| formula | space group | functional | mean bond length at the As site for 4-fold coordination [Å] |
|---|---|---|---|
| Ga2PAs | Cm | DFT (r2SCAN) | 2.434 |